- Ru$_{72}$Si$_{18}$N$_{10}$ in amorphous form, melt-quench model: PBEsol (remark: a learned potential made the glass) typical d$_{NN}$(N–N) 2.83 Å, typical nearest-neighbour distance from N to Si 3.03 Å, typical nearest-neighbour distance from N to Ru 1.95 Å, typical d$_{NN}$(Si–Si) 3.07 Å, typical nearest-neighbour distance from Si to Ru 2.35 Å, typical d$_{NN}$(Ru–Ru) 2.57 Å